Calculated properties

MoSe2, 2D form | WC | ionization energy: 5.4 eV
ordered Hf0.5Ti0.5Si2 (F222), Ta(Hf) defect, 1/6 substitution | PET-OMAD-S (machine-learned potential) | energy of substitution: -0.1 eV
alpha-quartz GeO2(0001) surface, 5.7 Å thick | PET-OMat-S (machine-learned potential) | specific surface energy: 1.5 J/m²
Al8Co3(100) surface (C2/m), 4.0 Å thick | LDA | vacuum work function: 4.4 eV